DFT results

Formula & Symmetry & Case & Theory & Result \\
\hline
Ag2MgGeSe4 & I-4 & neutral Se vacancy & r²SCAN+rVV10 & change of the net moment by a vacancy 0.00 μB \\
rhombohedral Li₂BaMg₂Si₂ & R3̄m, no. 166 & - & r²SCAN+rVV10 & magnetic moment 0.00 μB/atom \\
K2U7O22 & Pbam & - & r²SCAN & bulk modulus 78 GPa \\
monoclinic Zr₃SnO₈ & P2, no. 3 & - & the RPA on the rivals' mixture (on r²SCAN's orbitals) & energy above the rivals' mixture by the RPA 44 meV per atom \\
monoclinic Au(SO₂)(AsF₆) & P2₁/c, no. 14 & - & G0W0 with the Bethe-Salpeter equation (from r²SCAN) & calculated optical gap by G0W0 and the Bethe-Salpeter equation 2.66 eV; energy of the lowest direct exciton by G0W0 and the Bethe-Salpeter equation 2.68 eV; calculated binding energy of the exciton that the optical gap counts 2.03 eV \\
FeAs2O6 & P-31m & - & r²SCAN+U & largest atomic moment 3.55 μB; magnetisation 0.00 T; lead of parallel spins over the best other order -4 meV per magnetic atom \\
Hf2WO6 & C2/m & (101) surface & r²SCAN+U+rVV10 & surface energy 1.41 J/m2 \\
monoclinic Zr₃₆B₁₈PN₁₈ & Pm, no. 6 & without spin polarization & r²SCAN & volume 12.9 Å³/atom \\
(110) tetragonal TaNb₈ surface & I4/mmm, no. 139 & - & r²SCAN & adsorption energy of whole H2O in r2SCAN -0.67 eV \\
Ga2SeS & P-3m1 & neutral Ga vacancy & r²SCAN+rVV10 & change of the net moment by a vacancy 0.46 μB \\
triclinic Sr₂MoO₅ & P1, no. 1 & - & r²SCAN+U & magnetic moment 0.00 μB/atom \\
ErCu3Ni4O12 & Im-3 & - & r²SCAN & volume 9.1 Å³/atom \\